Calculated properties

Formula  Case  Theory  Remark  Mean bond distance around In [angstrom]  Shortest In–X bond (X = any bonded atom) [angstrom]  Effective coordination number (ECN) of indium  Largest indium shift from the ideal position [angstrom]  Largest oxygen shift from the ideal position [angstrom]
8-formula-unit perovskite SrTiO3 cell containing 1 In and 1 Nb in place of Ti atoms  space group P1, fully optimized lattice, most stable atomic arrangement found  r2SCAN+rVV10  not checked against measurements  2.106  2.099  6  0.02  0.44